Calculated properties

Crystal; Space group; Method; Effective mass of electrons [m₀]
trigonal Pb3HgSe2Te2; P3m1, #156; AM05; 0.10